DFT-r2SCAN gives the Pb2CdS2F2(112) surface (P4_2/nmc) an IP of 5.42 eV. DFT-r2SCAN predicts that the Ti3WN6(111) surface (Ia-3) has an IP of 5.95 eV. r²SCAN+rVV10 gives the NH4Mo3S6·NH3(001) surface (P-1) an IP of 2.70 eV. DFT-r2SCAN predicts that the (100) surface of β-Ga2O3 (C2/m) has an IP of 7.31 eV. DFT-r2SCAN predicts that the LiCdAlP2(102) surface (I2_12_12_1) has an IP of 5.06 eV. r²SCAN+rVV10 gives the BiInF6(01-12) surface (R-3) an IP of 7.96 eV. DFT-r2SCAN gives the Li4La2BeSiO8(101) surface (P-42m) an IP of 4.16 eV. r²SCAN+U+rVV10 gives the (011) surface of CuNi2(PO4)2 (P21/c) an IP of 6.68 eV. r²SCAN+rVV10 predicts that the (110) surface of zinc-blende BeS (F-43m) has an IP of 6.74 eV. r²SCAN+rVV10 predicts that the In3GaN4(210) surface (Pmn2_1) has an IP of 5.37 eV. r²SCAN+rVV10 predicts that the Ge2NbF9(10-10) surface (P-3c1) has an IP of 7.64 eV. r²SCAN+U gives the Al3VO6(001) surface (P2/c) an IP of 4.79 eV.